1. monoclinic Sn4AsI3Br2 (C2/m, #12): DFT-PBEsol E_form -0.6 eV/atom
2. orthorhombic ordered MgS0.2Se0.8 (Immm, #71): DFT (LDA) (remark: doubtful: it includes the strain energy of another functional's geometry) E_form -1.3 eV/atom
3. AuCuSb2 (Amm2): DFT (LDA) (remark: doubtful: it includes the strain energy of another functional's geometry) E_form 0.0 eV/atom
4. SrAlB2O6 (R-3): DFT-PBEsol E_form -2.6 eV/atom
5. monoclinic AgBO2 (silver metaborate) (Cc, #9): DFT-PBEsol E_form -1.5 eV/atom
6. monoclinic Cd2Zn2SeS3 (C2, #5): DFT-HSE06 (remark: doubtful: it includes the strain energy of another functional's geometry) E_form -0.9 eV/atom
7. Y3Si2N3O4 (I-4m2): r2SCAN+D3(BJ)-ATM (remark: doubtful: it includes the strain energy of another functional's geometry) E_form -2.6 eV/atom
8. SrCaMgAs2 (Cmc21): optB88-vdW E_form -1.3 eV/atom
9. monoclinic MgCu2SiOTe3 (Cm, #8): MACE-MPA-0 (machine-learned potential) E_form -0.6 eV/atom
10. hexagonal Mo2SnC (P-6m2, #187): DFT-PBEsol E_form 0.1 eV/atom
11. Ba2CrTaO6 (Fm-3m): DFT-PBEsol (remark: not the ground state) E_form -2.9 eV/atom
12. chalcopyrite zinc germanium arsenide (I-42d, #122): r2SCAN-L E_form -0.2 eV/atom [expt.: formation enthalpy = -73.2 kJ/mol, or -0.19 eV/atom]
13. CaFeO2 (P4/mmm): RPA@r2SCAN E_form -2.2 eV/atom
14. cubic Cu3As (tricopper arsenide) (Pm-3m, #221): DFT-r2SCAN E_form 0.5 eV/atom [expt.: Cu3As (phase not stated): formation enthalpy = -2.8 kcal/mol, or -0.0304 eV/atom (298 K)]
15. Na3AuC4N4 (R3c): DFT-HSE06 E_form -0.1 eV/atom
16. tetragonal MgGa2Zn2 (I4/mmm, #139): DFT-r2SCAN E_form 0.0 eV/atom
17. triclinic AgInP2Se5S (P1, #1): PBEsol+D3(BJ) E_form -0.2 eV/atom
18. tetragonal BaCuGe3 (I4mm, #107): DFT-PBEsol E_form -0.4 eV/atom
19. trigonal CsAgSnCl6 (P312, #149): DFT-PBEsol E_form -1.2 eV/atom
20. rhombohedral LiMgP (R-3m, #166): PET-OMAD-S (machine-learned potential) E_form -0.8 eV/atom
21. orthorhombic Ta2WB4 (Immm, #71): DFT-PBEsol E_form -0.6 eV/atom
22. Bi2Si2O7 (C2/m): PBEsol+D3 (remark: doubtful: it includes the strain energy of another functional's geometry) E_form -2.1 eV/atom
23. PtNiGe2Si2 (R-3m): OFR2 (remark: doubtful: it includes the strain energy of another functional's geometry) E_form -0.3 eV/atom
24. orthorhombic TaNbGe (Fmmm, #69): DFT-r2SCAN E_form -0.4 eV/atom
25. tetragonal CaRh2GeP (I4mm, #107): r2SCAN+rVV10 E_form -1.0 eV/atom
26. monoclinic KNa3Cu2As2 (Pm, #6): DFT-r2SCAN E_form -0.4 eV/atom
27. tetragonal Y6Ru4AgAu (I4/mmm, #139): r2SCAN+SOC E_form -0.5 eV/atom
28. V2Cu3Pd3 (C222): mBEEF (remark: not the ground state; doubtful: it includes the strain energy of another functional's geometry) E_form -0.2 eV/atom
29. MgIrAgIn (F-43m): DFT-r2SCAN E_form -0.2 eV/atom
30. monoclinic Sn7C (Pm, #6): optB88-vdW E_form 0.4 eV/atom
31. trigonal TaRuVN3 (P3, #143): vdW-DF-cx (remark: doubtful: it includes the strain energy of another functional's geometry) E_form -0.7 eV/atom
32. trigonal Al3NPAs (P3m1, #156): DFT-r2SCAN E_form -0.6 eV/atom